Computed values

At the rev-vdW-DF2//r2SCAN+rVV10 level, the reaction PH3(g) + Cl* → PH2* + HCl(g) (exchange with a surface group; the two bonds swap partners) at a surface Ge atom next to Ge on Si(001)-2x1:Cl (surface supercell of 2.36 nm²) (remark: not checked against measurements) shows an adsorption energy before reaction (negative if bound) of -0.13 eV, a reaction energy from separated reactants to separated products of 0.15 eV and a reaction energy to the adsorbed product state, referenced to the separated reactants, before desorption of 0.46 eV.
According to r2SCAN+rVV10, the etch step (*Si)(*SiH)SiF2 + HF(g) → (*SiH)SiF3 + *SiH (HF breaking the Si-Si back bond; once the site has reacted with 1 HF) on Si(110), with one H on each top Si atom (1.25 nm² cell) (remark: not checked against measurements) has a reactant adsorption energy (negative if bound) of -0.30 eV and a reaction energy from separated reactants to product of -1.98 eV.
According to ωB97M-V//r2SCAN+rVV10, the reaction N-H* + Zr(NMe2)4 → N-Zr(NMe2)3* + HNMe2 (first ligand exchange) on NH<sub>2</sub>-covered α-cristobalite SiO<sub>2</sub>(101) (4.9 groups per 100 Å²) (surface supercell of 1.63 nm²) (remark: not checked against measurements; the surface is metastable, as it has a lower form) has an adsorption energy before reaction (negative if bound) of -1.02 eV, a reaction energy from separated reactants to separated products of -0.45 eV, a reaction energy at the most stable site found, from separated reactants to separated products of -0.86 eV, a reaction energy to the adsorbed product state, referenced to the separated reactants, before desorption of -1.54 eV and an energy required to desorb the gaseous product of 1.10 eV.
According to rev-vdW-DF2//r2SCAN+rVV10, the etch step (*Ge)2(*GeF)GeF + HF(g) → (*Ge)2GeF2 + *GeHF (HF breaking the Ge-Ge dimer bond) on (2×1) Ge(100) with one fluorine atom chemisorbed on each atom of the surface dimers (in-plane cell area of 1.28 nm²) (remark: not checked against measurements) has a reactant adsorption energy (negative if bound) of -0.38 eV and a reaction energy from separated reactants to product of -0.75 eV.
At the HSE06-D3(BJ)//r2SCAN+rVV10 level, the reaction N-H* + SiMe3(NMe2) → N-SiMe3* + HNMe2 (first ligand exchange) on β-Si<sub>3</sub>N<sub>4</sub>(0001) terminated with 6.0 NH<sub>2</sub> and 6.0 NH groups per nm² (surface supercell of 1.50 nm²) (remark: not checked against measurements) shows an adsorption energy before reaction (negative if bound) of -0.58 eV, a reaction energy from separated reactants to separated products of -0.52 eV, a reaction energy to the adsorbed product state, referenced to the separated reactants, before desorption of -0.88 eV and an energy required to desorb the gaseous product of 0.35 eV.
At the HSE06-D3(BJ)//r2SCAN+rVV10 level, the reaction (O)2Al(OiPr)* + H2O → (O)2Al(OH)* + iPrOH (co-reactant's ligand exchange; following O-H* + AlMe2(OiPr) → O-AlMe(OiPr)* + CH4 and then O-H* + O-AlMe(OiPr)* → (O)2Al(OiPr)* + CH4; the grafted Al is bonded to one Al, two O and one OH of the surface) on hydroxylated α-Al2O3(0001), with 15.3 bridging OH per nm² (1.37 nm² cell) (remark: not checked against measurements) shows an adsorption energy before reaction (negative if bound) of -0.72 eV, a reaction energy from separated reactants to separated products of 0.20 eV, a reaction energy to the adsorbed product state, referenced to the separated reactants, before desorption of -0.47 eV and an energy required to desorb the gaseous product of 0.67 eV.